First-principles data

Q: What does optB86b-vdW give for 3R-MoSe2 [R3m] (+1% strain applied along the [1-100] axis)?
A: The average volume per atom is 21 Å3/atom.

Q: What does HSE give for MgLaAuGe2 [I-4m2]?
A: The average volume per atom is 21 Å3/atom.